Compound; Space group; Theory; Volume [Å³/atom]
InLa3Ag2; P4/mmm; SevenNet-0 (machine-learned potential); 29